Calculated properties

At the DFT (PBE) level, ZrSnS₄ (Imma) shows a calculated band gap of 0.3 eV.
At the HSE06@PBE level, CdGeP₂ chalcopyrite(1 1 0) (6.1 Å film) shows a calculated band gap of 1.3 eV. In experiments on bulk CdGeP2 (I-42d), the band gap is 1.8 eV.
According to DFT (PBEsol), TiGe₂O₆(0 0 1) (C2) (11.6 Å film) (remark: doubtful: the cells may differ in a second way, such as a distortion that only some of them made, so their differences needn't come from the stated change) has a calculated band gap of 3.4 eV.
According to GW (G0W0 from PBE), Ga₅AlP₆ (Pm) has a calculated band gap of 2.1 eV.